Computed values

At the rev-vdW-DF2 level, CH3CH2I* → CH3CHI* + H* on Ir(111) already carrying 2.9 × 10¹⁴ CH2CHCH2/cm² (lateral cell area: 1.03 nm²) (remark: this method missed its lab check on clean surfaces' barriers; the layer rearranges into a higher form than its reference, and a lower one may exist; any barrier to entering the layer is left out) shows a transition-state energy relative to the gas-phase reactant of 0.16 eV. At the TASK on r²SCAN geometries level, Zn2SnO4 (P4122) with 6.25% of the O sites occupied by F (3.1×10²¹ cm⁻³) (neutral dopants in a periodic supercell, site with 3 Zn and 1 Sn neighbours, lattice fixed at the undoped host's r2SCAN values, site symmetry 1, without spin-orbit coupling) (remark: not checked against measurements; another form is close in energy, and other methods may prefer it) shows a shift of the valence band maximum on doping, referenced to the host atomic cores of -0.046 eV, a band-unfolding weight of the VBM state of 83 %, a fluorine character of the valence band edge of 0.0 %, a doping-induced conduction band edge shift (aligned at the host cores) of -0.313 eV, a Bloch character retained by the conduction band edge of 98 % and a proportion of the CBM wavefunction residing on F of 1.7 %. According to r²SCAN+rVV10//rev-vdW-DF2, the reaction Cu(Me-amd)* → Cu(CH3NC(CH3)NCH2)* + H* on Al-terminated θ-CuAl2(001) precovered with 2.7 CH3CH(CH2)CH3 per nm² (1.46 nm² cell, Me-amd: N,N'-dimethylacetamidinate) (remark: the same calculation in rev-vdW-DF2 missed its lab check on clean surfaces' barriers; the surface itself rearranges; the layer rearranges into a higher form than its reference, and a lower one may exist; the search may have missed a lower arrangement of the layer) has an activation energy (E_a) relative to the adsorbed reactant state of 0.80 eV, a transition-state energy relative to the gas-phase reactant of -4.25 eV and a ΔE_a,app (covered − clean), with gas-phase reference states of 0.02 eV. According to PBEsol on r²SCAN geometries, one impact of a neutral 35 eV Ar atom on monoclinic HfO2(-111) after fluorination to a coverage of 18.3 F/nm² (perpendicular impact 0.1 Å from the topmost atom (F), trajectory 0.08 Å from F at +1.8 Å relative to the top and 0.69 Å from Hf at the top, substrate T = 0 K) (remark: not checked against measurements; one trajectory, not a mean) has a ΔE from the pre-impact slab and free projectile to the relaxed slab and everything that left it, at rest of 8.38 eV. At the DFT-r2SCAN level, H interstitial in amorphous In-Al-Zn-O (In:Al:Zn = 3:1:2) (N = 154 atoms, sample 1) (remark: a learned potential made the glass; the activation energy is too high, to judge by measurements on In-Ga-Zn oxides) shows an E_m (long-range, from the deepest site), q = +1 of 1.28 eV. At the r²SCAN with HSE06 band edges level, a P-for-O substitution (P_O) in ZrSiO4 in No. 141 (remark: the host's gap may be too narrow; this method missed its lab check) shows a transition level ε(0/+1) measured from the VBM of 3.33 eV, a transition level ε(0/+1) measured down from the CBM of 3.12 eV, a transition level ε(−1/0) measured from the VBM of 3.91 eV and a transition level ε(−1/0) measured down from the CBM of 2.54 eV. At the r²SCAN-D4//ωB97X-D3(BJ) level, the gas-phase dissociation BMe3(OMe2) → BMe3 + Me2O (remark: not checked against measurements) shows a bond dissociation energy (BDE) at 0 K of 0.15 eV. According to DD-r²SCAN, S on N's site next to a vacancy of Ga in wurtzite GaN in P63mc (net spin 1 μB at charge -1 and 0 μB at charge -2) (remark: such values missed their lab check) has a structural relaxation energy of the q = -1 state from the atomic positions of the q = -2 state of 0.62 eV, a S (q = -1, from the q = -2 geometry) of 14, a ħω_eff, charge state q = -1, along the -1/-2 configuration coordinate of 38 meV, a structural relaxation energy of the q = -2 state from the atomic positions of the q = -1 state of 0.66 eV, a S (q = -2, from the q = -1 geometry) of 14 and a ħω_eff, charge state q = -2, along the -1/-2 configuration coordinate of 41 meV.